At the SevenNet-l3i5 (machine-learned potential) level, SrPbAlTaO6 (space group F-43m) (remark: doubtful: the cell and its end members may not have kept one structure) shows an energy of mixing from Sr2AlTaO6 and Pb2AlTaO6 in the Fm-3m structure of 1.870 meV/atom.
According to r2SCAN, Sn3Si2 (space group Imm2, #44) (-0.5% [010] uniaxial strain) has a lattice constant a of 4.303 Å, a lattice constant b of 4.306 Å, a lattice constant c of 30.83 Å, a density of 4.795 g/cm³, a mean distance to the nearest neighbour of 2.602 Å and a shortest distance from Si to its first shell of neighbours of 2.477 Å.